Simulation summary

Calculations on Ag8Cd16Al7SbS32 (I-42m) with HSEsol yield a net magnetization of 0.00 μB per atom.
With DFT-r2SCAN, we obtain for the yttrium aluminum oxide Y₁₂Al₃O₅ (Ia3̄d, No. 230) (remark: the magnetic order is undecided) a net magnetization of 0.12 μB per atom.
With r2SCAN+rVV10, we obtain for Y4PbS2 (Cmcm) a net magnetization of 0.00 μB per atom.
With DFT-r2SCAN, we obtain for the Ta-Nb-In compound TaNb₆In (R3̄m, No. 166) a net magnetization of 0.00 μB per atom.
With r2SCANh, we obtain for BBi₈Ir₇O₃₂ (P1, No. 1) (remark: the magnetic order is undecided) a net magnetization of 0.04 μB per atom.
Calculations on the tantalum molybdenum nitride TaMoN (P4/nmm, No. 129) with DFT-PBEsol yield a net magnetization of 0.00 μB per atom.
Calculations on the cobalt nickel silicide CoNiSi₂ (P2₁/m, No. 11) with DFT-r2SCAN yield a net magnetization of 0.00 μB per atom.
Calculations on the plutonium aluminum germanide Pu₂Al₃Ge₃ (Pmmm, No. 47) with r2SCAN+rVV10 yield a net magnetization of 0.00 μB per atom.
Calculations on the lithium cadmium oxide Li₄CdO₃ (R3̄m, No. 166) with DFT-r2SCAN yield a net magnetization of 0.00 μB per atom.
Calculations on BaGe₄Rh₂S₆ (Pbca, No. 61) with DFT-r2SCAN yield a net magnetization of 0.00 μB per atom.
With DFT-r2SCAN, we obtain for NbPd6In (P4/mmm) a net magnetization of 0.00 μB per atom.
Calculations on the thorium boride ThB₁₂ (Fm3̄m, No. 225) with DFT-PBEsol yield a net magnetization of 0.00 μB per atom.
Calculations on the calcium bismuth tantalum oxide CaBiTaO₅ (P1, No. 1) with DFT-HSE06 yield a net magnetization of 0.00 μB per atom.
Calculations on the Mn-Fe-Co compound Mn₃FeCo₄ (P4/mmm, No. 123) with DFT-r2SCAN yield a net magnetization of 2.14 μB per atom.
With DFT-r2SCAN, we obtain for the zirconium iron nitride Zr₃FeN (Cmcm, No. 63) a net magnetization of 0.00 μB per atom.
With r2SCAN+rVV10, we obtain for RbAuPb3 (I4mm) a net magnetization of 0.00 μB per atom.
With DFT-r2SCAN, we obtain for the Mn-Co-Ru compound Mn₆CoRu (Cmmm, No. 65) a net magnetization of 1.11 μB per atom.
With DFT-r2SCAN, we obtain for ZrTe4 (P21/m) a net magnetization of 0.00 μB per atom.
With r2SCAN+U, we obtain for the lanthanum titanium oxide La₄Ti₃O₁₂ (R3̄, No. 148) a net magnetization of 0.00 μB per atom.
With DFT-r2SCAN, we obtain for Ge₂K₄O₁₂Si₃ (R3̄c, No. 167) a net magnetization of 0.00 μB per atom.
With DFT-r2SCAN, we obtain for the barium tantalum oxide BaTa₂O₆ (Imma, No. 74) a net magnetization of 0.00 μB per atom.
Calculations on the Hf-Zr-Rh compound HfZr₂Rh₃ (Cmcm, No. 63) with r2SCAN+rVV10 yield a net magnetization of 0.00 μB per atom.
Calculations on the W-Ni-Zn compound WNi₆Zn (P4/mmm, No. 123) with DFT-r2SCAN yield a net magnetization of 0.00 μB per atom.
Calculations on the scandium tungsten oxide Sc₆WO₁₂ (R3̄, No. 148) with DFT-HSE06 yield a net magnetization of 0.00 μB per atom.